Crystal	Space group	System	Theory	Remark	⁹¹Zr isotropic hyperfine coupling constant [MHz]
ordered Hf0.5Zr0.5O2	Pc	defect pair of the H interstitial and Y replacing Zr, polar orthorhombic phase, Hf and Zr in alternate (001) planes, charge -1, spin 1/2, about C1 symmetry, nucleus: Zr with 7 O at 2.05 to 2.25 Å, 3.53 Å from the atom with the most spin	HSE06 hybrid DFT	hardly checked against measurements for such a metal; this charge is never the stable one; much of the isotropic part may be the PAW potential's error; the isotropic part is numerically unsure by about 3 MHz; the orbital term is left out, and may be large; the isotropic part lacks core polarization	-11.5
monoclinic ZrO2	P21/c	Nb on Zr's site, charge 0, spin 1/2, about C1 symmetry, nucleus: Zr with 7 O at 2.05 to 2.28 Å, 3.43 Å from the atom with the most spin	PBEsol on HSE06 geometries	hardly checked against measurements for such a metal; the isotropic part is numerically unsure by about 3 MHz; the isotropic part lacks core polarization	-13.5